RPBE//r2SCAN+rVV10 predicts that the reaction NiI2* → Ni vacancy + NiI2(g) at a top Ni atom (originally bonded to 5 F) on (110) surface of NiF2 (lateral cell area of 1.20 nm²) (remark: not checked against measurements) has a desorption energy of the volatile etch product of 0.83 eV.